Calculations on an O atom (bonded to 1 In, 1 Ga and 2 Zn; 2.81 Å from the defect) at an O vacancy holding one H (charge +1; as H on metal; the missing O was bonded to 1 In, 1 Ga and 2 Zn; nearest metals Ga at 1.9 Å, Zn at 2.0 Å, In at 2.1 Å, Zn at 2.6 Å and Ga at 3.5 Å) in amorphous InGaZnO4 quenched at 270 K/ps with r2SCAN meta-GGA (remark: not checked against measurements; a learned potential made the glass; without the cell's charged background, about 0.2 eV higher per unit of positive charge; with the core hole its sign may differ) yield an initial-state ΔBE(O 1s) vs. the O mean in the defect-free film of 0.14 eV and an initial-state chemical shift of the O 1s XPS binding energy from the same atom's defect-free value of -0.17 eV.